Calculated properties

r²SCAN gives MgPdCu [Pnma] an O2 mass uptake (step 1) of 4.1 %.